Simulation summary

[HISS] trigonal Ga3 Ge2 O14 Sr3 Ta1 (P321, trigonal): calculated widest gap near the Fermi level = 6.379 eV, calculated gap between filled and empty levels = 6.379 eV
[hybrid DFT (HSE06)] monoclinic In1 K2 O4 Tl1 (P2/m, monoclinic), neutral oxygen vacancy (V(O)) (next to 2 In and 1 Tl), cell size N_atoms = 32: calculated widest gap near the Fermi level = 2.118 eV, calculated gap between filled and empty levels = 2.118 eV